Computed values

- CH₃CH₂OH* decomposition to CH₂CH₂OH* + H* over Ir(111) in the presence of coadsorbed ethylcyclopentadienyl (EtCp) at 1.9 nm⁻², 1.61 nm² cell: rev-vdW-DF2 (remark: this method missed its lab check on clean surfaces' barriers; it binds differently on the clean surface; the clean surface's cell may differ in width) change in apparent activation energy relative to the clean surface, both measured from the gas phase 0.35 eV
- reaction PtCl2(CO)2* → PtCl2(CO)* + CO* on Si-terminated PtSi(011) (axes b < a < c) precovered with 15.8 Si per nm², 1.58 nm² cell: optB88-vdW//rev-vdW-DF2 (remark: the same calculation in rev-vdW-DF2 missed its lab check on clean surfaces' barriers; the search may have missed a lower arrangement of the layer; only an estimate, as no saddle converged; the clean surface's value is doubtful) change in apparent activation energy relative to the clean surface, both measured from the gas phase 0.51 eV
- the reaction H2O* + F* → HF* + OH* on Rh(111) precovered with 11.9 F per nm², 1.01 nm² cell: optB88-vdW//rev-vdW-DF2 (remark: the same calculation in rev-vdW-DF2 missed its lab check on clean surfaces' barriers; the barrier may be too low, as DFT didn't follow the whole path; it binds differently on the clean surface) change in apparent activation energy relative to the clean surface, both measured from the gas phase 1.07 eV
- the reaction Al(CH3)3* → Al(CH3)2* + CH3* on Al-terminated θ-CuAl2(001) precovered with 1.1 iPr-amd per nm², 1.83 nm² cell, iPr-amd: N,N'-diisopropylacetamidinate: RPBE//rev-vdW-DF2 (remark: the clean surface's cell may differ in width) change in apparent activation energy relative to the clean surface, both measured from the gas phase 0.48 eV
- CH₃CH(CH₃)OH(a) → CH₃CH(CH₂)OH(a) + H(a) on Ru(0001) precovered with 0.6 p-cymene/nm², 1.59 nm² cell, cymene: p-cymene: RPBE//rev-vdW-DF2 (remark: the clean surface's cell may differ in width) change in apparent activation energy relative to the clean surface, both measured from the gas phase 0.26 eV
- the reaction HI* → H* + I* on Mo(110) precovered with 12.5 CO per nm², 1.12 nm² cell: RPBE//rev-vdW-DF2 (remark: the clean surface was searched harder than the layer; the saddle is mainly another motion than the bond's breaking; it binds differently on the clean surface; the clean surface's value is doubtful) change in apparent activation energy relative to the clean surface, both measured from the gas phase 2.37 eV
- the reaction HF* → F* + H* on Si-terminated MnP-type RhSi(011) (axes b < a < c) precovered with 10.1 F per nm², 1.58 nm² cell: rev-vdW-DF2 (remark: this method missed its lab check on clean surfaces' barriers; the layer has a lower arrangement that the search missed; the surface itself rearranges; counts from the reactant's rearranged layer; the top may be too high, as its layer is in a higher form than the reactant's; may include a further rebuilding of the surface) change in apparent activation energy relative to the clean surface, both measured from the gas phase 0.30 eV
- loss of one CH₃CH(CH₂)CH₃ ligand from adsorbed Al(CH₃CH(CH₂)CH₃)3 to give adsorbed Al(CH₃CH(CH₂)CH₃)2 and adsorbed CH₃CH(CH₂)CH₃ on Al/Ni-terminated NiAl(110) carrying 1.8 PF₃ per nm², 1.64 nm² cell: RPBE//rev-vdW-DF2 (remark: the saddle has no imaginary mode on a rigid slab; the clean surface's value is doubtful) change in apparent activation energy relative to the clean surface, both measured from the gas phase 0.30 eV
- reaction Ni(iPr-amd)2* → Ni(iPr-amd)* + iPr-amd* on Ni/Si-terminated NiSi(111) precovered with 2.6 H per nm², 1.54 nm² cell, iPr-amd: N,N'-diisopropylacetamidinate: RPBE//rev-vdW-DF2 (remark: the layer rearranges into a higher form than its reference, and a lower one may exist; the clean surface was searched harder than the layer; it binds differently on the clean surface; the clean surface's value is doubtful) change in apparent activation energy relative to the clean surface, both measured from the gas phase -0.60 eV
- reaction H2* + I* → HI* + H* on Al-terminated Al3Ta(110) precovered with 6.5 I per nm², 1.4 nm² cell: rev-vdW-DF2 (remark: this method missed its lab check on clean surfaces' barriers; the layer has a lower arrangement that the search missed; the layer rearranges into a higher form than its reference, and a lower one may exist; only an estimate, as no saddle converged) change in apparent activation energy relative to the clean surface, both measured from the gas phase 0.92 eV
- fragmentation of adsorbed SiH₃N(CH₃)₂ into adsorbed SiH₂N(CH₃)₂ and one hydrogen adatom on the Si-terminated (112) face of tetragonal MoSi₂ with silicon predeposited at an areal density of 16.9 atoms/nm², 1.24 nm² cell: r2SCAN+rVV10//rev-vdW-DF2 (remark: the same calculation in rev-vdW-DF2 missed its lab check on clean surfaces' barriers; the layer has a lower arrangement that the search missed; the surface itself rearranges; the layer rearranges into a lower form than its reference; it binds differently on the clean surface) change in apparent activation energy relative to the clean surface, both measured from the gas phase 0.73 eV
- the reaction SiHCl3* → SiCl3* + H* on Co/Si-terminated CoSi(100) precovered with 0.6 iPr-dad per nm², 1.56 nm² cell, iPr-dad: 1,4-diisopropyl-1,4-diazabutadiene: RPBE//rev-vdW-DF2 (remark: the clean surface's value is doubtful; the clean surface's cell may differ in width) change in apparent activation energy relative to the clean surface, both measured from the gas phase -0.36 eV
- dissociation of adsorbed SiH₂I₂ into adsorbed SiH₂I and I on the Si-terminated (111) surface of C54-phase TiSi₂ with 8.8 preadsorbed Si atoms per nm², 1.36 nm² cell: optB88-vdW//rev-vdW-DF2 (remark: the same calculation in rev-vdW-DF2 missed its lab check on clean surfaces' barriers; the clean surface was searched harder than the layer; the clean surface's value is doubtful) change in apparent activation energy relative to the clean surface, both measured from the gas phase -0.05 eV
- Si₃H₈* → SiH₃SiH₂* + SiH₃* on Nb-precovered, Si-terminated NbSi₂(10-12) (16.9 Nb/nm²), 1.53 nm² cell: r2SCAN+rVV10//rev-vdW-DF2 (remark: the same calculation in rev-vdW-DF2 missed its lab check on clean surfaces' barriers; the surface itself rearranges; the layer rearranges into a lower form than its reference; the layer is metastable; only an estimate, as no saddle converged; a reactant or product has no intact minimum; the clean surface's value is doubtful) change in apparent activation energy relative to the clean surface, both measured from the gas phase -1.18 eV